1. tetragonal ScLi in No. 129, P4/nmm site ordering, fraction of unlike pairs = 50%: LDA (remark: doubtful: it includes the strain energy of another functional's geometry) formation energy 0.2 eV per atom
2. rhombohedral InCuAsCl in No. 160: GGA-PBEsol formation energy -0.2 eV per atom
3. tetragonal Li₄AsI in No. 139: LDA formation energy -0.7 eV per atom
4. tetragonal Zr₃HfS₈ in No. 115: SevenNet-0 (machine-learned potential) formation energy -1.4 eV per atom
5. rhombohedral GaBiSe₂Te in No. 160: PET-OMAD-S+D3(BJ) (machine-learned potential) formation energy -0.3 eV per atom
6. hexagonal MoW₄N₅ in No. 187: GGA-PBEsol formation energy -0.4 eV per atom
7. trigonal GaInCu₂O₄ in No. 164: GGA-PBE formation energy -1.2 eV per atom
8. RuNbO4 in Cmmm: LDA (remark: doubtful: it includes the strain energy of another functional's geometry) formation energy -2.2 eV per atom